[r2SCAN+U] rhombohedral Fe3AgO6 [#146]: net moment = 0.30 μB per atom
[r2SCAN meta-GGA] Sr-åkermanite (MgSr2Si2O7) [#113]: net moment = 0.00 μB per atom
[r2SCAN+rVV10] orthorhombic BiK2F5 [#62]: net moment = 0.00 μB per atom
[r2SCAN meta-GGA] triclinic Fe4O3H3Cl5 [#1]: net moment = 0.00 μB per atom